r2SCAN+rVV10 and r2SCAN predicts that YInSe2 (R-3m, rhombohedral) has a Fröhlich α (electrons) of 2.34, an Eb (electron polaron) of 47 meV, a hole polaron coupling constant (Froehlich alpha) of 1.11, a polaronic binding energy of a hole of 22 meV, a polaron-renormalised hole mass of 0.27 mₑ and a ⟨ħω_LO⟩ of 19 meV. DFT-r2SCAN predicts that ZnV2O6 (P-1, triclinic) has an rms displacement of Zn along the a axis at 298 K of 0.096 Å, a square root of the b-axis mean-square displacement of Zn at 298 K of 0.088 Å, an rms displacement of Zn along c at 298 K of 0.074 Å, an rms displacement of V along the a axis at 298 K of 0.074 Å, a square root of the b-axis mean-square displacement of V at 298 K of 0.067 Å and an rms displacement of V along c at 298 K of 0.072 Å. r2SCAN + SOC predicts that HgCdTe2 (R3m) (remark: The undoped crystal's own electrons and holes change the coefficient by 10 μV/K or more up to 10¹⁹ per cm³ at 300 K, up to 10¹⁹ at 600 K and up to 10²⁰ at 900 K, and the second set's often at heavier doping and lower temperature too. Those values, of which some even have their sign reversed, hang on the gap, and on giving electrons and holes the same relaxation time. r2SCAN can close a real gap. HSE06 gives these bands a gap of 0.32 eV) has an intrinsic Seebeck coefficient at 300 K with DOS scattering of -29 μV/K, an intrinsic Seebeck coefficient at 600 K with DOS scattering of -18 μV/K and an intrinsic Seebeck coefficient at 900 K with DOS scattering of -20 μV/K. DFT-r2SCAN predicts that LuCuO3 (Pnma, orthorhombic) (T = 300 K) has a frequency at 50% cumulative lattice thermal conductivity of 63 cm⁻¹ and a frequency at 90% cumulative lattice thermal conductivity of 244 cm⁻¹.